DFT results

According to DFT-PBEsol, B2 NiGa (Pm-3m) (-1% biaxial strain in the (110) plane) (remark: without LO-TO splitting) has an ω$_{max}$(Γ) of 233 cm-1.
According to DFT-PBEsol, MgZnS$_2$ (R3m, No. 160) has a crystal density of 3.064 g cm⁻³, a nearest-neighbor distance averaged over all atoms of 2.352 angstrom, an a of 3.886 angstrom, a unit-cell edge length c of 19.13 angstrom and an average distance from the Mg site to its 4 nearest neighbors of 2.417 angstrom.
At the DFT-PBE level, CdPO$_3$ (R3, No. 146) ([0001] axis strained by +2.4%, remaining dimensions unchanged) (remark: doubtful) shows a reciprocal of the direction-averaged inverse hole effective mass of 5.834 m_0.
At the PBE+D3(BJ) level, GaVTe4 (P2/m) shows a mean atomic volume of 26 Å³/atom.
According to DFT-PBEsol, a sheet of C (+4.8% uniaxial strain in its plane, at right angles to a shortest lattice vector, other dimensions held) has a nearest-neighbor distance averaged over all atoms of 1.441 angstrom, a thickness t measured between outermost atomic centres of 0.000 angstrom, a minimum first-shell distance around C of 1.441 angstrom and a maximum distance from C to its first-shell neighbors of 1.483 angstrom.
According to DFT-r2SCAN, MoTiLi2O6 (P4/mmm) has a ΔH$_f$ of -2.4 eV atom⁻¹.
At the PBE0@PBE level, GeSiO4 (Cmmm) shows a computed electronic band gap of 5.8 eV.
According to EAM (force field), L12 PtFe3 (Pm-3m) has a minimum optical phonon frequency ω$_{min}$ at the Γ point (imaginary modes negative) of 144.6 cm-1.